Task: estimate the SevenNet-l3i5+D3(BJ) (machine-learned potential) result for Ca2BrI3 (P3m1).
Answer: E_form -2.0 eV/atom

Q: What does SCAN give for PdS2 (palladium disulfide) (P-3m1, No. 164) (remark: doubtful: it includes the strain energy of another functional's geometry)?
A: The E_form is -0.3 eV/atom.
When PdS2 (Pbca) is measured, the formation enthalpy is -18.7 kcal/mol (298 K).

Q: What does DFT (LDA) give for LaPt2GeSn (Pmm2, No. 25) (remark: doubtful: it includes the strain energy of another functional's geometry)?
A: The E_form is -0.9 eV/atom.

Q: What does DFT-PBE give for Ba2ZrFeO6 (Fm-3m, No. 225)?
A: The E_form is -2.6 eV/atom.

Q: What does DFT (r2SCAN) give for In2GaSb3 (Imm2) (remark: doubtful: it includes the strain energy of another functional's geometry)?
A: The E_form is -0.2 eV/atom.

Q: What does DFT-PBEsol give for Li4NBr (P-43m, No. 215)?
A: The E_form is -0.6 eV/atom.

Q: What does DFT-PBE give for SrMn4Cu5Zn2 (P4/mbm, No. 127)?
A: The E_form is 0.2 eV/atom.

Task: estimate the DFT-PBE result for RhCo2 (P-3m1, No. 164).
Answer: E_form 0.1 eV/atom